Within DFT (r2SCAN), tetragonal Mn4NiPt3 (No. 139) is found to have a first-step gravimetric F2 capacity of 2.9 %.